Computed values

GaRhZr4 (I422), neutral Rh vacancy (V_Rh), 24-site supercell, all Δμ = 0 relative to the elemental phases / TM (remark: doubtful: it includes the strain energy of another functional's geometry) / ΔE_f 2.69 eV
BiIn2NiPd (P3m1), neutral Ni interstitial (Ni_i), 30-site supercell, all Δμ = 0 relative to the elemental phases / DFT-HSE06 (remark: doubtful: it includes the strain energy of another functional's geometry) / ΔE_f 0.41 eV
SnAg5Pd6 (P2/m), neutral antisite Ag on the Pd sublattice (Ag_Pd) (next to 6 Ag, 4 Pd and 2 Sn), 24-site supercell, all Δμ = 0 relative to the elemental phases / GAM (remark: doubtful: it includes the strain energy of another functional's geometry) / ΔE_f 0.70 eV
TiAl7 (Fm-3m), neutral Al vacancy (next to 10 Al and 2 Ti), 32-atom cell, Ti-rich / DFT-r2SCAN / ΔE_f 0.77 eV
Ni3Fr2S4 (Fmmm), neutral Fr vacancy (V_Fr), 36-site supercell, all Δμ = 0 relative to the elemental phases / BEEF-vdW (remark: doubtful: it includes the strain energy of another functional's geometry) / ΔE_f 2.03 eV
Cr2S3Se (P3m1), neutral Se-on-Cr antisite (next to 3 S and 3 Se), 24-atom cell, from the pure elements / LAK (remark: doubtful: it includes the strain energy of another functional's geometry) / ΔE_f 4.16 eV
AlGa5As5Sb (Pm), neutral Ga interstitial (Ga_i), 24-site supercell, all Δμ = 0 relative to the elemental phases / DFT-r2SCAN (remark: doubtful) / ΔE_f 2.83 eV
Nb2BiCsO7 (Pmc21), neutral O interstitial (O_i), 44-site supercell, all Δμ = 0 relative to the elemental phases / MACE-MPA-0 (machine-learned potential) / ΔE_f 0.62 eV
Ga7AlAs2Sb6 (Pm), neutral Ga vacancy (site 7 of 7), 32-atom cell, from the pure elements / vdW-DF-cx (remark: doubtful: it includes the strain energy of another functional's geometry) / ΔE_f 1.83 eV
La8P3Se5 (R-3m), neutral antisite P on the Se sublattice (P_Se) (site 3 of 3), 32-site supercell, all Δμ = 0 relative to the elemental phases / DFT-r2SCAN / ΔE_f 0.90 eV
NbAlCa2O6 (P21/c), neutral Nb vacancy (V_Nb), 40-site supercell, all Δμ = 0 relative to the elemental phases / r²SCAN+rVV10 (remark: doubtful: it includes the strain energy of another functional's geometry) / ΔE_f 17.61 eV
Zr4AsN2S (P-6m2), neutral N interstitial, 32-atom cell, from the pure elements / DFT-PBEsol / ΔE_f 2.14 eV
Zn2CsBO3Cl2 (R32), neutral Cs vacancy (V_Cs), 36-site supercell, all Δμ = 0 relative to the elemental phases / r²SCAN+rVV10 (remark: doubtful: it includes the strain energy of another functional's geometry) / ΔE_f 5.91 eV
Mo2Hf (Fd-3m), neutral H interstitial (H_i), 24-atom cell, Hf-rich growth conditions / DFT-r2SCAN / ΔE_f -0.24 eV
Pt3RuCa2Si4 (P-4m2), neutral antisite Ru on the Pt sublattice (Ru_Pt) (5-fold site), 30-site supercell, all Δμ = 0 relative to the elemental phases / DFT-PBEsol / ΔE_f 1.27 eV
PtSnS4 (P-3m1), neutral Sn interstitial (Sn_i), 36-site supercell, all Δμ = 0 relative to the elemental phases / DFT (LDA) (remark: doubtful: it includes the strain energy of another functional's geometry) / ΔE_f 0.05 eV